First-principles data

## cubic antiperovskite Ba3SnO, S_O, 1 out of 8
r2SCAN meta-GGA results
lattice constant a: 5.534 Å
mean distance from the doped site to its 6 nearest neighbours: 2.961 Å
change in volume per atom: 3.737 %

## BaSrZnP2 in Cmc21, no. 36
HSE06 hybrid DFT results
calculated smallest direct gap: 1.493 eV

## YPt2Al3 in P-3m1, no. 164, Zn_Al, 1 out of 27
DFT (PBEsol) results
substitution energy: 0.5 eV

## alpha-Li2IrO3, (010)-oriented surface, 12.6 Å thin film
HSE06 hybrid DFT results
remark: doubtful: this k-mesh is coarse for a metal
electron affinity: 5.0 eV

## YP5 in P21/m, Hf substituting for Y, 1 in 6
r2SCAN meta-GGA results
substitution energy: 1.7 eV

## MgCd2S2Te in P3m1, no. 156
PET-MAD-S 1.6 (machine-learned potential) results
remark: without LO-TO splitting
highest zone-center phonon frequency: 308 cm-1

## KInSbH in R3m, (11-20) surface, 13.6 Å film
DFT-LDA results
electron affinity: 3.0 eV

## Nb4V2Mo3 in P-3m1, no. 164, (11-20)-oriented surface, 9.0 Å thin film
r2SCAN meta-GGA results
work function: 4.6 eV

## MgHgTe2 in P-4m2, neutral Mg vacancy, 32-atom cell
r2SCAN meta-GGA results
mean outward shift of the defect site's first shell of neighbours: -0.244 Å
largest shift of a host atom: 0.245 Å

## Sc2Pd3Al in P-3m1, no. 164, neutral Al_Pd (next to 1 Al, 6 Pd and 7 Sc), 48 atoms per supercell, pure elements as reference
DFT (PBEsol) results
formation energy: 0.9 eV

## Li2Pb2S3 in C2/m, no. 12
DFT (PBEsol) results
volume: 22 Å³/atom

## Cd2SeTe in Pmc21, no. 26
r2SCAN+rVV10 results
calculated band gap: 1.0 eV

## Sc4Pd2AuIn in R-3m, no. 166, (11-20)-oriented surface, 7.1 Å thin film
HSE06 hybrid DFT results
calculated band gap: 0.0 eV

## Ca3Au2Zn2Sb4 in P-3m1, neutral Ca vacancy (12-fold site), 44-atom cell
r2SCAN+D3(BJ) results
density of states within about 0.4 eV of the Fermi level: 0.146 states/eV per atom

## Ga2NP in Pmc21, no. 26, (110)-oriented surface, 9.1 Å thin film
HSE06 hybrid DFT results
electron affinity: 3.6 eV

## Ta2NbB6 in P-31m, Zr substituting for Ta, 1 in 6
HSE06 hybrid DFT results
density of states within about 0.4 eV of the Fermi level: 0.263 states/eV per atom